Calculated properties

compound & symmetry & functional & remark & result \\
\hline
AuCuSr$_{2}$ & Fm-3m, No. 225 & vdW-DF-cx & - & elastic stiffness constant C$_{44}$ 25.48 GPa; ν$_{H}$ 0.278; longitudinal sound velocity v$_{l}$ (polycrystalline) 3.262 km s⁻¹; v$_{t}$ (polycrystal) 1.809 km s⁻¹; Θ$_{D}$ (elastic) 202.4 K \\
CdIn2GeAs4 & I-42m & SG4 & - & elastic stiffness constant C$_{44}$ 35.02 GPa; ν$_{H}$ 0.307; longitudinal sound velocity v$_{l}$ (polycrystalline) 4.084 km s⁻¹; v$_{t}$ (polycrystal) 2.156 km s⁻¹; Θ$_{D}$ (elastic) 240.6 K \\
AgAs$_{2}$In$_{3}$Se$_{2}$ & P-4m2, No. 115 & r2SCAN & - & elastic stiffness constant C$_{44}$ 24.10 GPa; ν$_{H}$ 0.338; longitudinal sound velocity v$_{l}$ (polycrystalline) 3.794 km s⁻¹; v$_{t}$ (polycrystal) 1.877 km s⁻¹; Θ$_{D}$ (elastic) 205.8 K \\
BrCl$_{5}$GeRb$_{2}$ & I4mm, No. 107 & PBEsol & - & elastic stiffness constant C$_{44}$ 9.15 GPa; ν$_{H}$ 0.267; longitudinal sound velocity v$_{l}$ (polycrystalline) 2.612 km s⁻¹; v$_{t}$ (polycrystal) 1.474 km s⁻¹; Θ$_{D}$ (elastic) 161.0 K \\
Mo$_{3}$NiSe$_{8}$ & R-3, No. 148 & MACE-MPA-0 (machine-learned potential) & - & elastic stiffness constant C$_{44}$ 56.01 GPa; ν$_{H}$ 0.299; longitudinal sound velocity v$_{l}$ (polycrystalline) 4.686 km s⁻¹; v$_{t}$ (polycrystal) 2.508 km s⁻¹; Θ$_{D}$ (elastic) 312.8 K \\
Ga$_{2}$NbSb$_{2}$Zr & P4mm, No. 99 & PET-OMat-S (machine-learned potential) & - & elastic stiffness constant C$_{44}$ 58.84 GPa; ν$_{H}$ 0.290; longitudinal sound velocity v$_{l}$ (polycrystalline) 4.529 km s⁻¹; v$_{t}$ (polycrystal) 2.463 km s⁻¹; Θ$_{D}$ (elastic) 297.8 K \\
CaMgSn & P4/nmm, No. 129 & r2SCAN & - & elastic stiffness constant C$_{44}$ 31.34 GPa; ν$_{H}$ 0.207; longitudinal sound velocity v$_{l}$ (polycrystalline) 4.807 km s⁻¹; v$_{t}$ (polycrystal) 2.921 km s⁻¹; Θ$_{D}$ (elastic) 318.4 K \\
C$_{4}$Mo$_{2}$SiTi & P3m1, No. 156 & SevenNet-0 (machine-learned potential) & doubtful: it relaxed to a cell whose proportions differ from the given one's by over 8% & elastic stiffness constant C$_{44}$ 8.89 GPa; ν$_{H}$ 0.445; longitudinal sound velocity v$_{l}$ (polycrystalline) 6.826 km s⁻¹; v$_{t}$ (polycrystal) 2.146 km s⁻¹; Θ$_{D}$ (elastic) 315.2 K \\
AuFe$_{4}$Sc & F-43m, No. 216 & PBEsol & - & elastic stiffness constant C$_{44}$ 98.55 GPa; max. atomic spin moment m$_{s}$ 2.153 μB; ν$_{H}$ 0.273; longitudinal sound velocity v$_{l}$ (polycrystalline) 5.362 km s⁻¹; v$_{t}$ (polycrystal) 2.998 km s⁻¹; Θ$_{D}$ (elastic) 420.4 K \\
SnGeSSe & R3m & PBEsol & doubtful: it relaxed to a cell whose proportions differ from the given one's by over 8% & elastic stiffness constant C$_{44}$ 40.54 GPa; ν$_{H}$ 0.244; longitudinal sound velocity v$_{l}$ (polycrystalline) 4.045 km s⁻¹; v$_{t}$ (polycrystal) 2.354 km s⁻¹; Θ$_{D}$ (elastic) 274.4 K \\
GePd$_{4}$Si & P4/mmm, No. 123 & HSE06 & - & elastic stiffness constant C$_{44}$ 33.88 GPa; ν$_{H}$ 0.383; longitudinal sound velocity v$_{l}$ (polycrystalline) 4.841 km s⁻¹; v$_{t}$ (polycrystal) 2.111 km s⁻¹; Θ$_{D}$ (elastic) 282.7 K \\
Pd2Cd3 & P-3m1 & MACE-MPA-0 (machine-learned potential) & - & elastic stiffness constant C$_{44}$ 19.69 GPa; ν$_{H}$ 0.360; longitudinal sound velocity v$_{l}$ (polycrystalline) 3.344 km s⁻¹; v$_{t}$ (polycrystal) 1.563 km s⁻¹; Θ$_{D}$ (elastic) 191.0 K \\
SrIr2O6 & P-31m & r2SCAN & doubtful & elastic stiffness constant C$_{44}$ 38.13 GPa; ν$_{H}$ 0.336; longitudinal sound velocity v$_{l}$ (polycrystalline) 4.531 km s⁻¹; v$_{t}$ (polycrystal) 2.252 km s⁻¹; Θ$_{D}$ (elastic) 312.6 K \\
LuAl & Pm-3m & LDA & - & elastic stiffness constant C$_{44}$ 84.29 GPa; ν$_{H}$ 0.277 \\
Ca$_{2}$H$_{2}$Se & I4/mmm, No. 139 & MACE-MPA-0 (machine-learned potential) & - & elastic stiffness constant C$_{44}$ 25.53 GPa; ν$_{H}$ 0.236; longitudinal sound velocity v$_{l}$ (polycrystalline) 5.486 km s⁻¹; v$_{t}$ (polycrystal) 3.225 km s⁻¹; Θ$_{D}$ (elastic) 415.6 K \\
Ga$_{3}$InPSb$_{3}$ & P3m1, No. 156 & PBEsol & - & elastic stiffness constant C$_{44}$ 23.01 GPa; ν$_{H}$ 0.280; hardness (Vickers, empirical estimate) 4.049 GPa; longitudinal sound velocity v$_{l}$ (polycrystalline) 4.036 km s⁻¹; v$_{t}$ (polycrystal) 2.232 km s⁻¹; Θ$_{D}$ (elastic) 244.5 K \\
AgMgSrZn & R3m, No. 160 & MACE-MPA-0 (machine-learned potential) & - & elastic stiffness constant C$_{44}$ 14.24 GPa; ν$_{H}$ 0.261; longitudinal sound velocity v$_{l}$ (polycrystalline) 3.299 km s⁻¹; v$_{t}$ (polycrystal) 1.876 km s⁻¹; Θ$_{D}$ (elastic) 208.0 K \\
Hg4SSe2Te & P3m1 & PET-OMat-S (machine-learned potential) & - & elastic stiffness constant C$_{44}$ 12.11 GPa; ν$_{H}$ 0.346; longitudinal sound velocity v$_{l}$ (polycrystalline) 2.789 km s⁻¹; v$_{t}$ (polycrystal) 1.354 km s⁻¹; Θ$_{D}$ (elastic) 143.6 K \\
Ca$_{2}$CuLa & P4mm, No. 99 & PET-OMat-S (machine-learned potential) & - & elastic stiffness constant C$_{44}$ 15.05 GPa; ν$_{H}$ 0.281; longitudinal sound velocity v$_{l}$ (polycrystalline) 3.430 km s⁻¹; v$_{t}$ (polycrystal) 1.892 km s⁻¹; Θ$_{D}$ (elastic) 197.2 K \\
Mo$_{4}$NbW & P-3m1, No. 164 & HISS & - & elastic stiffness constant C$_{44}$ 153.9 GPa; ν$_{H}$ 0.305; longitudinal sound velocity v$_{l}$ (polycrystalline) 6.274 km s⁻¹; v$_{t}$ (polycrystal) 3.320 km s⁻¹; Θ$_{D}$ (elastic) 440.7 K \\
NbTaVW & F-43m, No. 216 & PBEsol & - & elastic stiffness constant C$_{44}$ 50.59 GPa; directionally averaged bare plasma frequency 7.993 eV; direction-averaged ρλ 4.764 10⁻¹⁶ Ω m²; ν$_{H}$ 0.374; longitudinal sound velocity v$_{l}$ (polycrystalline) 4.786 km s⁻¹; v$_{t}$ (polycrystal) 2.144 km s⁻¹ \\
STe$_{4}$Zn$_{5}$ & R3m, No. 160 & PET-MAD-S 1.6 (machine-learned potential) & - & elastic stiffness constant C$_{44}$ 23.21 GPa; ν$_{H}$ 0.283; longitudinal sound velocity v$_{l}$ (polycrystalline) 3.961 km s⁻¹; v$_{t}$ (polycrystal) 2.179 km s⁻¹; Θ$_{D}$ (elastic) 241.9 K \\
Hg2Zn3Se4Te & R3m & PBEsol & - & elastic stiffness constant C$_{44}$ 15.42 GPa; ν$_{H}$ 0.347; longitudinal sound velocity v$_{l}$ (polycrystalline) 3.434 km s⁻¹; v$_{t}$ (polycrystal) 1.664 km s⁻¹; Θ$_{D}$ (elastic) 188.3 K \\
As$_{3}$In$_{7}$P$_{2}$Sb$_{2}$ & R3m, No. 160 & PBEsol & - & elastic stiffness constant C$_{44}$ 21.86 GPa; ν$_{H}$ 0.304; hardness (Vickers, empirical estimate) 3.621 GPa; longitudinal sound velocity v$_{l}$ (polycrystalline) 3.960 km s⁻¹; v$_{t}$ (polycrystal) 2.101 km s⁻¹; Θ$_{D}$ (elastic) 227.2 K \\